- AlNiPt2Co2 (space group C2/m), magnetic ordering: 120° spiral: DFT (PBEsol) magnetization M 0.00 μB per atom
- Rb6H4ClF (space group C2/m): hybrid DFT (HSE06) effective mass of electrons 0.51 mₑ
- C2H6Se6 (space group P2_1/c), -1% [010] uniaxial strain: HSE06+D3 effective mass of electrons 1.81 mₑ
- C4H7BrINTe2 (space group Cc), under 3 GPa: hybrid DFT (HSE06) effective mass of electrons 1.57 mₑ
- Ti6Fe2Co3Ir (space group I4mm), -3% biaxial strain in the (110) plane: DFT (PBEsol) magnetization M 0.17 μB per atom
- Hf3NiO (space group Cmcm), on the lattice of Hf3NiN: DFT (r2SCAN) K_0 176 GPa
- Al5GaInSb7 (space group R3m): PBEsol+D3(BJ) atomic volume 29.0 Å^3/atom
- AgY4Mg3 (space group P4/mmm), under biaxial strain of -1% in the (110) plane: DFT (r2SCAN) a-axis lattice constant 3.747 Å, c lattice constant 14.93 Å, density ρ 4.249 g cm⁻³, mean NN distance 3.202 Å, shortest Ag–neighbor distance in the first coordination shell 3.144 Å, longest Ag–neighbour distance in the first coordination sphere 3.179 Å